At the r2SCAN meta-GGA level, LiUO2(BO3) (P2_1/c) shows a theoretical band gap of 2.34 eV. At the r2SCAN and HSE06 level, MgPt3(SO4)6 (R3) (remark: signs depend on the cell's orientation) shows a piezoelectric strain coefficient (d11) of 1.3 pC/N, a piezoelectric strain coefficient (d14) of -1.2 pC/N, a piezoelectric strain coefficient (d15) of -1.6 pC/N, a piezoelectric strain coefficient (d22) of -0.1 pC/N, a piezoelectric strain coefficient (d31) of -1.4 pC/N and a piezoelectric strain coefficient (d33) of 5.3 pC/N. At the r2SCAN meta-GGA level, calcium ferrite-type MgAl2O4 (absolute temperature 300 K) shows a cubic forces at classical thermal displacements percent of harmonic of 11, a four phonon percent of heat carrying phonons scattering of 10 and a tunnelling percent of conductivity of 11. At the r2SCAN + spin-orbit coupling level, conduction electrons in Ca3Rh(CN)3 (P6_3/m) (remark: The undoped crystal's own electrons and holes change the coefficient by 10 μV/K or more up to 10¹⁹ per cm³ at 900 K, and the second set's often at heavier doping and lower temperature too. Those values hang on the gap, and on giving electrons and holes the same relaxation time. r2SCAN usually makes a gap too narrow. HSE06 gives these bands a gap of 1.29 eV) shows a Seebeck coefficient at 300 K (doping 1e+18 per cm³) of -471 μV/K, a Seebeck coefficient at 300 K (doping 1e+19 per cm³) of -276 μV/K, a Seebeck coefficient at 300 K (doping 1e+20 per cm³) of -108 μV/K and a Seebeck coefficient at 300 K (doping 1e+21 per cm³) of -26 μV/K. According to r2SCAN+rVV10, Ba2AuAs (Fm-3m) has a rms displacement along one axis at 298 K (Ba) of 0.117 Å, a rms displacement along one axis at 298 K (Au) of 0.146 Å and a rms displacement along one axis at 298 K (As) of 0.110 Å. According to r2SCAN meta-GGA, BaSc2(P2O7)2 (P-1) has a rms displacement at 298 K (P, a) of 0.080 Å, a rms displacement at 298 K (P, b) of 0.076 Å, a rms displacement at 298 K (P, c) of 0.075 Å, a rms displacement at 298 K (O, a) of 0.102 Å, a rms displacement at 298 K (O, b) of 0.100 Å and a rms displacement at 298 K (O, c) of 0.097 Å. According to r2SCAN+rVV10, YPaSe4 (C2/m) (absolute temperature 300 K) has a frequency below which heat is carried (50%) of 36 cm-1 and a frequency below which heat is carried (90%) of 93 cm-1. According to r2SCAN+rVV10, Zn2TeSe (R3m) has an energy above hull of 31 meV/atom, a cohesive energy of 2.79 eV/atom, a density of 5.55 g/cm³ and a formation energy with spin-orbit coupling of -0.645 eV/atom.